Computed values

Calculations on CaS3O10 (space group P21/c) with r2SCAN yield an average vibrational frequency of the calcium atoms of 192 cm⁻¹, an average vibrational frequency of the sulfur atoms of 666 cm⁻¹ and an average vibrational frequency of the oxygen atoms of 515 cm⁻¹.

With r²SCAN+U, we obtain for orthorhombic Ni<sub>2</sub>NbBO<sub>6</sub> (space group Pnma) an average vibrational frequency of the nickel atoms of 227 cm⁻¹, an average vibrational frequency of the niobium atoms of 260 cm⁻¹, an average vibrational frequency of the boron atoms of 792 cm⁻¹ and an average vibrational frequency of the oxygen atoms of 500 cm⁻¹.

With r²SCAN+U, we obtain for Fe3TiO6 (space group P1) an average vibrational frequency of the iron atoms of 228 cm⁻¹, an average vibrational frequency of the titanium atoms of 307 cm⁻¹ and an average vibrational frequency of the oxygen atoms of 430 cm⁻¹.

Calculations on orthorhombic magnesium selenate (MgSeO<sub>4</sub>) (space group Pnma) with r2SCAN yield an average vibrational frequency of the magnesium atoms of 289 cm⁻¹, an average vibrational frequency of the selenium atoms of 348 cm⁻¹ and an average vibrational frequency of the oxygen atoms of 472 cm⁻¹.

With r2SCAN, we obtain for tetragonal K<sub>3</sub>O(NO<sub>2</sub>) (space group I4cm) an average vibrational frequency of the potassium atoms of 116 cm⁻¹, an average vibrational frequency of the nitrogen atoms of 596 cm⁻¹ and an average vibrational frequency of the oxygen atoms of 334 cm⁻¹.

With r²SCAN+U, we obtain for orthorhombic Zn<sub>3</sub>CoO<sub>4</sub> (space group Pmn2<sub>1</sub>) an average vibrational frequency of the zinc atoms of 184 cm⁻¹, an average vibrational frequency of the cobalt atoms of 203 cm⁻¹ and an average vibrational frequency of the oxygen atoms of 448 cm⁻¹.

Calculations on Ca4MgTe5 (space group R-3m) with r²SCAN+rVV10 yield an average vibrational frequency of the calcium atoms of 163 cm⁻¹, an average vibrational frequency of the magnesium atoms of 160 cm⁻¹ and an average vibrational frequency of the tellurium atoms of 92 cm⁻¹.

Calculations on antifluorite Rb2S (space group Fm-3m) with r²SCAN+rVV10 yield an average vibrational frequency of the rubidium atoms of 74 cm⁻¹ and an average vibrational frequency of the sulfur atoms of 153 cm⁻¹.